Formula; Symmetry; Case; Functional; Remark; Result
titanite-type CaGe2O5; C2/c; at 8 GPa; GGA-PBEsol; -; "directional harmonic mean hole mass ⟨1/m_h*⟩⁻¹ 2.587 m0; median of the energy distribution of optical transitions 9.946 eV"
LiZrRhPb; F-43m, No. 216; -; LDA (VWN); doubtful; directional harmonic mean hole mass ⟨1/m_h*⟩⁻¹ 0.910 m0